Simulation summary

Q: What does DFT-r2SCAN give for the Al_Ir-N_i pair in Ir in Fm-3m (supercell size: 108 sites)?
A: The Al-N distance (in the most stable configuration found) is 1.79 Å.

Q: What does ωB97X-D3(BJ) give for an intermediate of the gas-phase ligand exchange Cu(iPr-amd) + AlCl3 → CuCl + Al(iPr-amd)Cl2 (singlet, with both the old and the new bonds; iPr-amd: N,N'-diisopropylacetamidinate)?
A: The Al-N distance (bond that the reaction forms) is 1.88 Å and the Al-N Mayer bond order (bond that the reaction forms) is 0.84.

Q: What does ωB97X-D3(BJ) give for the product complex of the gas-phase ligand exchange Al(N(CH3)2)3 + BH3 → AlH(N(CH3)2)2 + BH2N(CH3)2 (singlet)?
A: The Al-N distance (bond that the reaction breaks) is 1.95 Å, the Al-N Mayer bond order (bond that the reaction breaks) is 0.64, the B-H distance (bond that the reaction breaks) is 3.68 Å, the B-H Mayer bond order (bond that the reaction breaks) is 0.00, the Al-H distance (bond that the reaction forms) is 1.59 Å and the Al-H Mayer bond order (bond that the reaction forms) is 1.00.

Task: estimate the ωB97X-D3(BJ) result for the transition state of the gas-phase ligand exchange SiH3N(CH3)2 + AlH3 → SiH4 + AlH2(N(CH3)2) (reaction path with 2S+1 = 1).
Answer: Al-N distance (forming bond) 1.89 Å and Al-N Mayer bond order (forming bond) 0.70